DFT results

Within HISS + one-dimensional multiphonon theory with HSE06 coupling, an Ag-for-Hf substitution in monoclinic HfO2 (overall spin moment 0 μB when the defect charge is -1, 1 μB when it is -2) (remark: the host also self-traps holes; other routes probably dominate; such values missed their lab check badly, and real capture can be far faster) is found to have a σ_p(T = 300 K) for direct multiphonon capture of a hole at a defect of charge -2 of 6.5e-17 cm².

Within r2SCAN + one-dimensional multiphonon theory with HSE06 coupling, a pair made of an interstitial H atom and the O vacancy in beta-Ga2O3 [No. 12] (at the O site with 3 Ga neighbors (average distance 1.91 Å), spin moment 1 μB in the +2 charge state and 0 μB in the +1 charge state, with the +1 charge state in a metastable structure) (remark: one charge is never the lowest (negative U); the pair isn't bound at some charges; near or past the s-wave limit, so it only shows fast capture; such values missed their lab check badly, and real capture can be far faster) is found to have a σ_n (direct multiphonon, 300 K, q = +2) of 2.5e-13 cm².

A pair made of the O vacancy and a Hf-for-In substitution in InGaZnO4 [No. 10] (ordered cation sublattice, In site [6 O, avg. 2.19 Å] and O site [1 Ga + 3 In, avg. 2.15 Å], net moment 0 μB (charge +3) and 1 μB (charge +2)) was studied in HISS + one-dimensional multiphonon theory with HSE06 coupling (remark: one charge is never the lowest (negative U); the pair isn't bound at some charges; from an extrapolated curve; near or past the s-wave limit, so it only shows fast capture; such values missed their lab check badly, and real capture can be far faster), where its σ_n (direct multiphonon, 300 K, q = +3) equals 3.1e-12 cm².

A S-for-C substitution in 4H-SiC (at a hexagonal (h) C lattice site, total spin moment 1 μB in the +1 charge state and 0 μB in the 0 charge state) was studied in r2SCAN + one-dimensional multiphonon theory with HSE06 coupling (remark: near or past the s-wave limit, so it only shows fast capture; such values missed their lab check badly, and real capture can be far faster), where its σ_n (direct multiphonon, 300 K, q = +1) equals 3.5e-13 cm².

A Mn-for-Hf substitution in ordered Hf0.5Zr0.5O2 [No. 7] (overall spin moment 4 μB when the defect charge is -1, 5 μB when it is -2) was studied in HSE06 + one-dimensional multiphonon theory (remark: from an extrapolated curve; such values missed their lab check badly, and real capture can be far faster), where its σ_n (direct multiphonon, 300 K, q = -1) equals 1e-20 cm², its σ_n (direct multiphonon, 150 K, q = -1) equals 6.4e-22 cm², its σ_n (direct multiphonon, 450 K, q = -1) equals 7.5e-20 cm², its direct multiphonon rate coefficient for electron capture at room temperature into the defect with initial charge q = -1 equals 8.9e-14 cm³/s and its E_a of the electron capture cross section around 300 K, defect initially in charge state -1 equals 0.12 eV.

Au on Si's site next to In on Si's site in diamond cubic Si [Fd-3m] (net spin 1 μB at charge -1 and 0 μB at charge -2) was studied in DD-r2SCAN + one-dimensional multiphonon theory with HSE06 coupling (remark: such values missed their lab check badly, and real capture can be far faster), where its σ_n (direct multiphonon, 300 K, q = -1) equals 1.9e-17 cm².

Within HISS + one-dimensional multiphonon theory with HSE06 coupling, a vacancy of N next to interstitial H in wurtzite GaN [P63mc] (net spin 1 μB at charge +1 and 0 μB at charge 0) (remark: one charge is never the lowest (negative U); such values missed their lab check badly, and real capture can be far faster) is found to have a σ_p(T = 300 K) for direct multiphonon capture of a hole at a defect of charge 0 of 2.3e-20 cm².

Within HSE06 + one-dimensional multiphonon theory, a pair made of the O vacancy and the O vacancy in wurtzite ZnO [No. 186] (overall spin moment 1 μB when the defect charge is +1, 0 μB when it is 0) (remark: one charge is never the lowest (negative U); the pair isn't bound at some charges; near or past the s-wave limit, so it only shows fast capture; such values missed their lab check badly, and real capture can be far faster) is found to have a σ_n (direct multiphonon, 300 K, q = +1) of 6.3e-13 cm², a σ_n (direct multiphonon, 150 K, q = +1) of 1.6e-12 cm², a σ_n (direct multiphonon, 450 K, q = +1) of 3.6e-13 cm², a direct multiphonon rate coefficient for electron capture at room temperature into the defect with initial charge q = +1 of 1.5e-05 cm³/s and an E_a of the electron capture cross section around 300 K, defect initially in charge state +1 of -0.04 eV.

A W-for-Zr substitution in monoclinic ZrO2 (overall spin moment 1 μB when the defect charge is +1, 2 μB when it is 0) was studied in DD-r2SCAN + one-dimensional multiphonon theory with HSE06 coupling (remark: from an extrapolated curve; other routes probably dominate; such values missed their lab check badly, and real capture can be far faster), where its σ_n (direct multiphonon, 300 K, q = +1) equals 7.1e-18 cm².

Within HSE06 + one-dimensional multiphonon theory, the Hf vacancy in HfSiO4 [No. 141] (μ_tot(q = +2) = 2 μB, μ_tot(q = +1) = 1 μB, q = +1 in a metastable atomic configuration) (remark: from an extrapolated curve; such values missed their lab check badly, and real capture can be far faster) is found to have a σ_p(T = 300 K) for direct multiphonon capture of a hole at a defect of charge +1 of 1.8e-19 cm², a σ_p(T = 150 K) for direct multiphonon capture of a hole at a defect of charge +1 of 8.7e-21 cm², a σ_p(T = 450 K) for direct multiphonon capture of a hole at a defect of charge +1 of 8.2e-19 cm², a direct multiphonon hole capture coefficient at room temperature for the defect in charge state +1 of 1.1e-12 cm³/s and a thermal activation energy of σ_p near 300 K, hole capture by the defect in charge state +1 of 0.10 eV.

Within DD-r2SCAN + one-dimensional multiphonon theory with HSE06 coupling, a pair made of the As vacancy and a Si-for-Ga substitution in zinc-blende GaAs [No. 216] (overall spin moment 0 μB when the defect charge is 0, 1 μB when it is -1) (remark: the same atoms are lower as another defect; such values missed their lab check badly, and real capture can be far faster) is found to have a σ_n (direct multiphonon, 300 K, q = 0) of 7e-16 cm².

An Os-for-Si substitution in beta-Si3N4 (overall spin moment 0 μB when the defect charge is 0, 1 μB when it is -1) was studied in r2SCAN + one-dimensional multiphonon theory with HSE06 coupling (remark: the carrier changes its orbital on the way; from an extrapolated curve; depends on where the coupling is taken; such values missed their lab check badly, and real capture can be far faster), where its σ_n (direct multiphonon, 300 K, q = 0) equals 9.6e-20 cm².

Within DD-r2SCAN + one-dimensional multiphonon theory with HSE06 coupling, a substitutional Ir impurity in Ge-I (overall spin moment 1 μB when the defect charge is 0, 0 μB when it is -1) (remark: the spin is unsure; the carrier changes its orbital on the way; from an extrapolated curve; other routes probably dominate; such values missed their lab check badly, and real capture can be far faster) is found to have a σ_p(T = 300 K) for direct multiphonon capture of a hole at a defect of charge -1 of 1.9e-16 cm².

Within HISS + one-dimensional multiphonon theory with HSE06 coupling, a Ge-for-N substitution in wurtzite AlN (overall spin moment 2 μB when the defect charge is +3, 3 μB when it is +2) (remark: one charge is never the lowest (negative U); a lower electronic state was found; one vibration describes it poorly; the repulsion is overstated; such values missed their lab check badly, and real capture can be far faster) is found to have a σ_p(T = 300 K) for direct multiphonon capture of a hole at a defect of charge +2 of 1.6e-19 cm².

Se on Si's site in zinc-blende SiGe [F-43m] (an ordered alloy, net spin 1 μB at charge +1 and 0 μB at charge 0) was studied in HISS + one-dimensional multiphonon theory with HSE06 coupling (remark: from an extrapolated curve; other routes probably dominate; such values missed their lab check badly, and real capture can be far faster), where its σ_n (direct multiphonon, 300 K, q = +1) equals 5.6e-19 cm².

Within HSE06 + one-dimensional multiphonon theory, a pair made of the O vacancy and a Hf-for-Si substitution in alpha-quartz SiO2 [No. 154] (overall spin moment 0 μB when the defect charge is 0, 1 μB when it is -1) (remark: the same atoms are lower as another defect; such values missed their lab check badly, and real capture can be far faster) is found to have a σ_n (direct multiphonon, 300 K, q = 0) of 4e-15 cm², a σ_n (direct multiphonon, 150 K, q = 0) of 6.1e-15 cm², a σ_n (direct multiphonon, 450 K, q = 0) of 3.1e-15 cm², a direct multiphonon rate coefficient for electron capture at room temperature into the defect with initial charge q = 0 of 6.7e-08 cm³/s and an E_a of the electron capture cross section around 300 K, defect initially in charge state 0 of -0.02 eV.

Within DD-r2SCAN + one-dimensional multiphonon theory with HSE06 coupling, Cr on In's site in bixbyite In2O3 [Ia-3] (on the In site with 6 O neighbours at a mean 2.18 Å, net spin 2 μB at charge +1 and 3 μB at charge 0, in a metastable form at charge +1) (remark: other routes probably dominate; depends on where the coupling is taken; such values missed their lab check badly, and real capture can be far faster) is found to have a σ_n (direct multiphonon, 300 K, q = +1) of 1.9e-20 cm².